Computed values

MoSe2, two-dimensional crystal
functional: DFT-LDA
electron affinity: 3.95 eV

GaS, two-dimensional crystal, two layers, turned 180°, S over Ga
functional: HSE06@PBE
electron affinity: 3.63 eV

GeSb2Te4, two-dimensional crystal
functional: HSEsol
remark: doubtful
electron affinity: 4.25 eV

BiSbTe3, two-dimensional crystal, two layers, turned 180°, Te over Sb
functional: PBEsol+D3(BJ)
electron affinity: 4.39 eV